Simulation summary

compound  system  method  remark  TS bond length of the new H-Cl bond [Å]  TS bond length of the new Si-O bond [Å]  saddle-point distance R(O···H) of the bond broken in the reaction [Å]  saddle-point distance R(Si···Cl) of the bond broken in the reaction [Å]
hydroxylated bixbyite In₂O₃(111), with 3.4 bridging OH per nm²  reaction O-H* + SiH2Cl2 → O-SiH2Cl* + HCl (first ligand exchange), lateral cell size 1.78 nm²  r²SCAN+rVV10  the saddle covers only part of the step  2.25  1.71  0.98  2.59